Simulation summary

r2SCAN+rVV10 gives Rh2Se3 in R-3c (spin polarization neglected) a ρ of 7.83 g/cm3, a cohesion energy of 4.46 eV/atom and a DOS at EF of 0.06 per eV per atom.
diffusion Monte Carlo on cohesion (with LDA's fixed nodes) gives C9S in C2/m a diffusion Monte Carlo cohesive energy of 7.02 eV/atom.